We ran rVV10 on Pt2GeO6 (C2/m) and found that its lowest optical phonon at the zone centre (negative if imaginary) is 103.2 cm⁻¹.
When RhGe2 (Fm-3m, cubic) is calculated with WC, the lowest optical phonon at the zone centre (negative if imaginary) is 166.4 cm⁻¹.
When ordered Rb0.5Na0.5CdP (P4mm, tetragonal) (with the lattice vectors of RbNaMg2P2) is calculated with r2SCAN meta-GGA, the lowest optical phonon at the zone centre (negative if imaginary) is 74.35 cm⁻¹.
We ran HSE12s on ordered Cd0.6Zn0.4Se0.6S0.2Te0.2 (Cm, monoclinic) (uniaxial strain ∥ [010]: +2%) and found that its lowest optical phonon at the zone centre (negative if imaginary) is 37.68 cm⁻¹.
When LuWO4 (P2/c, monoclinic) (pressure: 15 GPa) is calculated with PET-OMAD-S (machine-learned potential), the lowest optical phonon at the zone centre (negative if imaginary) is 18.33 cm⁻¹.
When W2B (I4/mcm) (+3% uniaxial strain along [100]) is calculated with HSE06 hybrid DFT, the lowest optical phonon at the zone centre (negative if imaginary) is -93.34 cm⁻¹.
When SrPtCuZn (R3m) is calculated with MACE-MPA-0 (machine-learned potential), the lowest optical phonon at the zone centre (negative if imaginary) is 62.52 cm⁻¹.
When ordered ZnS0.6Te0.4 (C2, monoclinic) (uniaxial strain ∥ [010]: +3%, transverse dimensions constant) is calculated with r2SCAN meta-GGA, the lowest optical phonon at the zone centre (negative if imaginary) is 76.05 cm⁻¹.
When NaO3 (P21) is calculated with DFT (PBEsol), the lowest optical phonon at the zone centre (negative if imaginary) is 71.66 cm⁻¹.
When ordered Si0.5Ge0.5 (R-3m, rhombohedral) is calculated with PET-OMat-S (machine-learned potential), the lowest optical phonon at the zone centre (negative if imaginary) is 53.35 cm⁻¹.
We ran HSE06 hybrid DFT on V4GaGeC2 (P-6m2, hexagonal) and found that its lowest optical phonon at the zone centre (negative if imaginary) is 110.1 cm⁻¹.
We ran r2SCAN+D4 on RbZn2BO3Cl2 (R32) and found that its lowest optical phonon at the zone centre (negative if imaginary) is 36.85 cm⁻¹, its mean electronic relative permittivity is 2.404, its long-wavelength refractive index (mean over directions) is 1.550 and its birefringence (extraordinary less ordinary index) is -0.005.